crystal, symmetry, system, functional, remark, result
CaLaPdAu, F-43m, -, rMS-RPBEl, doubtful: it includes the strain energy of another functional's geometry, formation energy -0.7 eV per atom
orthorhombic perovskite YGaO3, -, -, r2SCAN, -, unit cell dimension a 5.536 Å; length of lattice vector b 7.545 Å; cell length c 5.256 Å
orpiment (As2S3), -, "Cd incorporated on the As sublattice (site 2 of 2), substituted fraction x = 1/16", r2SCAN+D3(BJ)-ATM, doubtful: it includes the strain energy of another functional's geometry, substitution energy 0.6 eV
ordered W0.6Mo0.4S1.2Se0.8, Cm, -, PET-OMat-S+D3(BJ) (machine-learned potential), -, isotropic shear modulus μ (Hill approximation) 35.38 GPa; modulus of elasticity (Hill average) 87.52 GPa; Poisson's ratio (Voigt–Reuss–Hill average) 0.237